DFT results

compound	case	method	remark	result
pristine W(110)	reaction [C2H5S]* + HfCl4 → Cl* + [C2H5S]HfCl3* at a full inhibitor layer of ethanethiol (bound by EtSH → C2H5S* + ½ H2; 6.1 per nm²), less one molecule per cell,, in-plane cell area 1.48 nm²	optB88-vdW//r2SCAN+rVV10	not checked against measurements; the top may be a constrained point on the way into the layer	transition-state level, with the zero of energy at the separated reactants 0.01 eV
pristine C54-TiSi$_{2}$(001)	reaction [C4H7O]* + Ru(tmm)(CO)3 → [C4H7O]Ru(tmm)(CO)2* + CO (Ru(tmm)(CO)3 = tricarbonyl(trimethylenemethane)ruthenium) at a full inhibitor layer of butanal (bound by butanal → C4H7O* + H*; 3.8 per nm²), in-plane cell area 1.57 nm²	optB88-vdW//r2SCAN+rVV10	not checked against measurements; from a constrained structure, not a true saddle; the constraint may raise the top; the slab has a lower form	transition-state level, with the zero of energy at the separated reactants 1.56 eV; activation energy E$_{a}$ referenced to the adsorbed state 2.46 eV
pristine Cu(111)	reaction RuO4 → RuO3* + O* at a full inhibitor layer of 1-hexyne (bound by BuCCH → C6H9* + ½ H2; 6.1 per nm²), less one molecule per cell,, in-plane cell area 1.48 nm²	r2SCAN+rVV10	not checked against measurements; from a constrained structure, not a true saddle	transition-state level, with the zero of energy at the separated reactants -3.36 eV; activation energy E$_{a}$ referenced to the adsorbed state 0.33 eV; ΔE‡ shift of the TS level by the inhibitor (inhibited − uninhibited, best site on each) -0.55 eV
HfO$_{2}$ (amorphous, bare surface)	reaction [C4H9S]* + MoO2Cl2 → Cl* + [C4H9S]MoO2Cl at a full inhibitor layer of butanethiol (bound by BuSH → C4H9S* + H*; 0.8 per nm²), in-plane cell area 1.19 nm²	HSE06-D3(BJ)//r2SCAN+rVV10	not checked against measurements; an unconfirmed saddle; one patch of a glass that a learned potential made	transition-state level, with the zero of energy at the separated reactants -1.25 eV; activation energy E$_{a}$ referenced to the adsorbed state 1.39 eV
Si$_{3}$N$_{4}$ (amorphous)	reaction Si-N + HF → Si-F + H-N of one molecule with one Si-N bond, for cleavage of one 1.78 Å bond selected for a low transition-state energy, where the attacked Si has 4 N neighbors and the departing N has 3 Si neighbors, with angles of 116° and 125° to the bond at that N	rev-vdW-DF2 on r2SCAN+rVV10 geometries	barely checked against measurements; a learned potential made the glass; probably about 0.2 eV too low, to judge by coupled cluster on molecules; the attacked bond doesn't fully break	ΔE‡ (relative to the separated gas molecule and glass) 0.30 eV
clean TiN(100)	reaction Ru(tmm)(CO)3 → Ru(tmm)(CO)2* + CO* (Ru(tmm)(CO)3 = tricarbonyl(trimethylenemethane)ruthenium) at a full inhibitor layer of trichloro(propyl)silane (bound by Si(nPr)Cl3 → SiC3H7Cl2* + Cl*; 1.7 per nm²), less one molecule per cell,, in-plane cell area 1.78 nm²	optB88-vdW//r2SCAN+rVV10	not checked against measurements; from a constrained structure, not a true saddle; its electronic state is in doubt	transition-state level, with the zero of energy at the separated reactants -0.34 eV; activation energy E$_{a}$ referenced to the adsorbed state 0.96 eV; ΔE‡ shift of the TS level by the inhibitor (inhibited − uninhibited, best site on each) 0.23 eV
hydrogenated amorphous silicon carbide (SiC:H) with 42% H (modelled as Si40C44H60)	reaction Si-CH3 + HF → Si-F + CH4 of one molecule with one Si-CH3 bond, at one 1.86 Å bond picked as typical, with the attacked Si bonded to 4 C, and the leaving C to 3 H and 1 Si at angles of 107°, 113° and 114° to the bond	rev-vdW-DF2 on r2SCAN+rVV10 geometries	barely checked against measurements; the glass is a bond-switching model; other bonds change too; probably about 0.2 eV too low, to judge by coupled cluster on molecules	ΔE‡ (relative to the separated gas molecule and glass) 1.60 eV; activation energy relative to the molecule's lowest-energy state next to the bond 1.56 eV
Si$_{52}$N$_{56}$H$_{16}$ supercell representing Si-rich amorphous SiN:H with 13 at% H	reaction Si-H + HF → Si-F + H2 of one molecule with one Si-H bond, mean value for 3 representative bonds	r2SCAN on r2SCAN+rVV10 geometries	barely checked against measurements; the glass is a bond-switching model; probably about 0.2 eV too low, to judge by coupled cluster on molecules	ΔE‡ (relative to the separated gas molecule and glass) 1.34 eV; activation energy relative to the molecule's lowest-energy state next to the bond 1.54 eV